* amorphous La2Si2O7, reaction La-O + H2S → La-SH + H-O of one molecule with one La-O bond, at one 2.41 Å bond picked for a low transition state, with the attacked La bonded to 7 O, and the leaving O to 1 Si and 2 La at angles of 97° and 121° to the bond: r²SCAN+rVV10 (remark: a learned potential made the glass; other bonds change too; the attacked bond doesn't fully break) zero-point correction to the transition-state energy (relative to the free gas and the empty glass) 0.01 eV, zero-point correction to the reaction energy (from the free gas and the empty glass) 0.14 eV
* WO₃ in non-crystalline form, reaction W-O + H2 → W-H + H-O of one molecule with one W-O bond, at a typical W–O–W linkage of 112°, breaking bond 1.83 Å, target W bonded to 6 O, leaving O to 2 W: r²SCAN+rVV10 (remark: a learned potential made the glass; its cells are open ones, with large voids; reducing the cations instead may be far more favourable; the attacked bond doesn't fully break) zero-point correction to the transition-state energy (relative to the free gas and the empty glass) 0.12 eV, zero-point correction to the reaction energy (from the free gas and the empty glass) 0.27 eV
* amorphous GeSe2, reaction Ge-Se + H2 → Ge-H + H-Se of one molecule with one Ge-Se bond, at one 2.38 Å bond picked as typical, with the attacked Ge bonded to 4 Se, and the leaving Se to 2 Ge at an angle of 80° to the bond: r²SCAN+rVV10 (remark: a learned potential made the glass; other bonds change too) zero-point correction to the transition-state energy (relative to the free gas and the empty glass) 0.10 eV
* hydrogenated amorphous silicon, with 10% H (modelled as H12Si108), reaction Si-Si + CH3OH → Si-OCH3 + H-Si of one molecule with one Si-Si bond, at one 2.43 Å bond picked for a low product, with the attacked Si bonded to 4 Si, and the leaving Si to 4 Si at angles of 62°, 91° and 119° to the bond: r²SCAN+rVV10 (remark: a learned potential made the glass; other bonds change too; some cells of the glass have a lower form; a higher saddle may lie on the way) zero-point correction to the transition-state energy (relative to the free gas and the empty glass) -0.08 eV
* Si(100)-(2×1) passivated with one Cl per dimer atom (two per dimer), etch step (*Si)SiCl3 + Br(g) → *Si• + SiBrCl3(g) (Br• breaking the last Si-Si back bond; once the site has reacted with 2 Cl2), 1.18 nm² surface cell: r²SCAN+rVV10 (remark: includes the strain of a crowded layer; without the halogen atom's spin-orbit coupling) zero-point correction to the transition-state energy (relative to the separated reactants) -0.01 eV, zero-point correction to the adsorption energy before reaction 0.01 eV, zero-point correction to the reaction energy (from the separated reactants to the separated products) 0.01 eV
* H-terminated InN(0001) apart from the reaction site, reaction GaCH3(g) + NH2* → NH(GaH(CH3))* (insertion in a surface bond) at a surface In atom, θ_H = 0.75 ML, neighbouring In site occupied by H, cell area 1.30 nm²: r²SCAN+rVV10 (remark: the surface rearranged as it relaxed) zero-point correction to the transition-state energy (relative to the separated reactants) -0.10 eV, zero-point correction to the reaction energy (from the separated reactants to the product) -0.05 eV
* As₂Se₃ in non-crystalline form, reaction Se-Se + H2 → Se-H + H-Se of one molecule with one Se-Se bond, at one 2.37 Å bond picked for a low product, with the attacked Se bonded to 1 Se and 1 As, and the leaving Se to 1 Se and 1 As at an angle of 97° to the bond: r²SCAN+rVV10 (remark: a learned potential made the glass; other bonds change too) zero-point correction to the transition-state energy (relative to the free gas and the empty glass) 0.07 eV
* Na₂Si₂O₅ in non-crystalline form, reaction Si-O + HF → Si-F + H-O of one molecule with one Si-O bond, at one 1.57 Å bond between the attacked Si (bonded to 4 O) and the leaving O (bonded to 1 Si and 3 Na, at 94°, 99° and 127° to the bond), selected for its low transition state: r²SCAN+rVV10 (remark: a learned potential made the glass; other bonds change too; rough, as the saddle's unstable mode wasn't resolved; the attacked bond doesn't fully break; a higher saddle may lie on the way) zero-point correction to the transition-state energy (relative to the free gas and the empty glass) 0.08 eV
* hydrogenated amorphous silicon carbide (SiC:H) with 42% H (modelled as Si40C44H60), reaction Si-Si + HBr → Si-Br + H-Si of one molecule with one Si-Si bond, at one 2.39 Å bond picked as typical, with the attacked Si bonded to 1 H, 2 C and 1 Si, and the leaving Si to 2 C and 2 Si at angles of 95°, 115° and 130° to the bond: r²SCAN+rVV10 (remark: the glass is a bond-switching model; the highest of 2 saddles) zero-point correction to the transition-state energy (relative to the free gas and the empty glass) -0.02 eV